{"formula": "tetragonal MgLaSn intermetallic", "sg": "P4/nmm", "xc": "MACE-MPA-0 (machine-learned potential)", "G_VRH [GPa]": 21.70, "isotropic Young's modulus in the Voigt–Reuss–Hill (VRH) scheme [GPa]": 57.05, "elastic stiffness coefficient c11 [GPa]": 85.83, "elastic stiffness coefficient c12 [GPa]": 32.47, "elastic stiffness coefficient c13 [GPa]": 38.66, "elastic stiffness coefficient c33 [GPa]": 71.16}
{"formula": "cubic Mn₄Co₈ZnIn₃ intermetallic", "sg": "Pm-3m", "xc": "r2SCAN meta-GGA", "remark": "doubtful", "G_VRH [GPa]": 71.12, "isotropic Young's modulus in the Voigt–Reuss–Hill (VRH) scheme [GPa]": 181.0, "highest Γ-point phonon frequency of the simulation cell [cm^-1]": 263.1, "μ_orb of the most magnetic element [μ_B]": 0.010, "mixing enthalpy with respect to Fm-3m MnCo₂Zn and Fm-3m MnCo₂In [meV/atom]": 4.864, "Poisson's ratio νH in the Hill approximation": 0.272}
{"formula": "tetragonal VRu₂Zn intermetallic", "sg": "P4/mmm", "xc": "PET-MAD-S 1.6 (machine-learned potential)", "G_VRH [GPa]": 80.89, "isotropic Young's modulus in the Voigt–Reuss–Hill (VRH) scheme [GPa]": 213.1, "elastic stiffness coefficient c11 [GPa]": 338.7, "elastic stiffness coefficient c12 [GPa]": 155.9, "elastic stiffness coefficient c13 [GPa]": 128.0, "elastic stiffness coefficient c33 [GPa]": 265.5}
{"formula": "monoclinic RhPt₂Pd₈ intermetallic", "sg": "C2/m", "xc": "PET-OMat-S (machine-learned potential)", "G_VRH [GPa]": 52.21, "isotropic Young's modulus in the Voigt–Reuss–Hill (VRH) scheme [GPa]": 142.8, "Poisson's ratio νH in the Hill approximation": 0.367, "vL (polycrystal) [km s⁻¹]": 4.317, "aggregate shear-wave velocity VS [km s⁻¹]": 1.978, "elastic-constant Debye temperature TD [K]": 267.9}